First-principles data

Calculations on hexagonal TiMgRb3Br9 in P6322, no. 182 with DFT (r2SCAN) yield a net moment of 0.00 μB/atom.
With HSE06+D3, we obtain for Cu2VTe2 in R-3m a net moment of 0.00 μB/atom.
With r2SCAN+U, we obtain for rhombohedral FeBeZn2Si2O8 in R3, no. 146 (remark: the magnetic order is undecided) a net moment of 0.10 μB/atom.
With r2SCAN+rVV10, we obtain for monoclinic GaAg2Rb3S4 in P21/c, no. 14 a net moment of 0.00 μB/atom.
With DFT (r2SCAN), we obtain for orthorhombic NiMgB4 in Cmmm, no. 65 a net moment of 0.00 μB/atom.
Calculations on LuScTe2 in P-3m1 with DFT (r2SCAN) yield a net moment of 0.00 μB/atom.
Calculations on tetragonal La2SbTe3 in P-4m2, no. 115 with r2SCAN+rVV10 yield a net moment of 0.00 μB/atom.
Calculations on orthorhombic thorium sesquisulfide (Th2S3) in Pnma, no. 62 with DFT (r2SCAN) (remark: the magnetic order is undecided) yield a net moment of 0.06 μB/atom.
Calculations on monoclinic Y2Ca2LiAsS4 in C2/m, no. 12 with r2SCAN+rVV10 yield a net moment of 0.00 μB/atom.
Calculations on orthorhombic VInZnO4F2 in Pna21, no. 33 with DFT (r2SCAN) yield a net moment of 0.00 μB/atom.
With HSEsol, we obtain for alpha-strontium cyanamide in Pnma, no. 62 a net moment of 0.00 μB/atom.
Calculations on trigonal ScAgSe2 in P3m1, no. 156 with DFT (r2SCAN) yield a net moment of 0.00 μB/atom.
With DFT-PBEsol, we obtain for orthorhombic CdAg4Ba in Cmmm, no. 65 a net moment of 0.00 μB/atom.
With DFT (r2SCAN), we obtain for monoclinic Mo2W2TlNa2O12 in Cm, no. 8 (remark: the magnetic order is undecided) a net moment of 0.16 μB/atom.
Calculations on ZnSiSbAs in Cc with hybrid DFT (HSE06) yield a net moment of 0.00 μB/atom.
Calculations on orthorhombic alumina (Al2O3) in Cmc21, no. 36 with DFT (r2SCAN) yield a net moment of 0.00 μB/atom.
Calculations on LaAgOS in P4/nmm with DFT (r2SCAN) yield a net moment of 0.00 μB/atom.
With DFT (r2SCAN), we obtain for HgPdTe in Pnma a net moment of 0.00 μB/atom.
With DFT (r2SCAN), we obtain for CuMoO2 in R-3m a net moment of 0.00 μB/atom.
Calculations on Cs6Ti2O7 in P21/c with DFT (r2SCAN) yield a net moment of 0.00 μB/atom.
With DFT (r2SCAN), we obtain for orthorhombic Th3CrLu2O12 in Cmmm, no. 65 a net moment of 0.00 μB/atom.
Calculations on orthorhombic Sc3O4 in Cmmm, no. 65 with DFT (r2SCAN) yield a net moment of 0.00 μB/atom.
Calculations on monoclinic thionyl fluoride (SOF2) in Cm, no. 8 with HSE06+D3 yield a net moment of 0.00 μB/atom.
With r2SCAN+rVV10, we obtain for InAl4As5 in P21 a net moment of 0.00 μB/atom.
With r2SCAN+rVV10, we obtain for K2BaBi2 in R-3m a net moment of 0.00 μB/atom.
With r2SCAN+rVV10, we obtain for hexagonal WCoTe4 in P63/mmc, no. 194 a net moment of 0.00 μB/atom.
Calculations on monoclinic ordered ZnI2.5Cl0.5 in P21/m, no. 11 with r2SCANh yield a net moment of 0.00 μB/atom.
Calculations on anatase TiO2 in I41/amd with DFT (r2SCAN) yield a net moment of 0.00 μB/atom.
With r2SCAN+rVV10, we obtain for thortveitite (scandium disilicate) in C2/m, no. 12 a net moment of 0.00 μB/atom.
Calculations on Al3B8 in Cmmm with DFT (r2SCAN) yield a net moment of 0.00 μB/atom.
Calculations on hexagonal ordered MgSe0.75S0.25 in P63/mmc, no. 194 with r2SCAN+rVV10 yield a net moment of 0.00 μB/atom.
With r2SCAN+D4, we obtain for triclinic C16H20B2N2 in P-1, no. 2 a net moment of 0.00 μB/atom.